| crystal | symmetry | case | method | result |
|---|---|---|---|---|
| TaNbTiCN₂ | Pm, no. 6 | 1/1 SL | PET-OMAD-S (machine-learned potential) | Hill-averaged shear modulus G_H 136.0 GPa; Young's modulus (Voigt–Reuss–Hill average) 346.1 GPa; maximum zone-centre vibrational frequency of the computational cell 761.7 1/cm; Poisson's ratio (Hill) 0.273; longitudinal wave speed c_L in a polycrystal 6.944 km/s; transverse wave speed c_T in a polycrystalline solid 3.884 km/s |
| CuAu-ordered Ga2AsP | P-4m2 | 1 + 1 superlattice | GFN1-xTB (tight binding) | Hill-averaged shear modulus G_H 33.24 GPa; Young's modulus (Voigt–Reuss–Hill average) 84.76 GPa; Poisson's ratio (Hill) 0.275; empirical-model Hv 5.019 GPa; longitudinal wave speed c_L in a polycrystal 4.935 km/s; transverse wave speed c_T in a polycrystalline solid 2.749 km/s |
| Al₃Ga₃As₂Sb₄ | Pm, no. 6 | 1/1 SL | PET-OMat-S (machine-learned potential) | Hill-averaged shear modulus G_H 30.46 GPa; Young's modulus (Voigt–Reuss–Hill average) 76.01 GPa |
| beryllium yttrium niobium germanide (Be₂YNbGe₂) | P3̄m1, no. 164 | - | PET-OMAD-S (machine-learned potential) | Hill-averaged shear modulus G_H 104.9 GPa; Young's modulus (Voigt–Reuss–Hill average) 246.7 GPa; C11 276.4 GPa; C12 66.96 GPa; C13 59.81 GPa; C33 222.1 GPa |